First-principles data

[SevenNet-l3i5 (machine-learned potential)] MgIr2Sn2 [#129] (remark: without LO-TO splitting): highest Γ-point phonon frequency = 248 1/cm
[PET-MAD-S 1.6+D3(BJ) (machine-learned potential)] Lu3CuSiSe7 [#173] (remark: without LO-TO splitting): highest Γ-point phonon frequency = 445 1/cm